HISS predicts that a 2D sheet of InSb2S4F has a calculated widest DOS gap near the Fermi level EF of 2.879 eV and a calculated gap between the highest occupied and lowest unoccupied levels of 2.879 eV.
CAM-B3LYP gives substitutional As on the O site (AsO) (site 1 of 4) in strontium aluminum oxide SrAl4O7 [C2/c, no. 15] (1 out of 28) (remark: doubtful) a calculated widest DOS gap near the Fermi level EF of 4.837 eV. When SrAl4O7 (C2/c) is measured, the optical gap is 5.11 eV (powder, doped with 15% Dy3+, combustion synthesis, UV absorption).
DSH gives As substituting for Te in K3NbSe2Te2 [Fmm2] (1 in 8) (remark: doubtful) a calculated widest DOS gap near the Fermi level EF of 1.602 eV.
SCAN+rVV10 predicts that substitutional O on the N site (ON) (site 2 of 8) in ordered In0.125Al0.875N [Pm, no. 6] (1 out of 16) has a calculated widest DOS gap near the Fermi level EF of 2.514 eV and a calculated gap between the highest occupied and lowest unoccupied levels of 0.000 eV.
DFT (r2SCAN) gives substitutional Zn on the Cd site (ZnCd) (site 3 of 5) in Cd5MgS4Te2 [Cm, no. 8] (1 out of 15) a calculated widest DOS gap near the Fermi level EF of 1.337 eV and a calculated gap between the highest occupied and lowest unoccupied levels of 1.337 eV.
DSH predicts that Ba3ZrTi2O9 [P-3m1] has a calculated widest DOS gap near the Fermi level EF of 4.504 eV and a calculated gap between the highest occupied and lowest unoccupied levels of 4.504 eV.
DFT (LDA) gives substitutional Re on the Cu site (ReCu) in barium copper oxide BaCu2O2 [I41/amd, no. 141] (1 out of 12) a calculated widest DOS gap near the Fermi level EF of 0.380 eV and a calculated gap between the highest occupied and lowest unoccupied levels of 0.380 eV.
DFT (r2SCAN) predicts that substitutional Hg on the Ag site (HgAg) in AgLa2P2O [C2/m, no. 12] (1 out of 6) has a calculated widest DOS gap near the Fermi level EF of 0.317 eV and a calculated gap between the highest occupied and lowest unoccupied levels of 0.000 eV.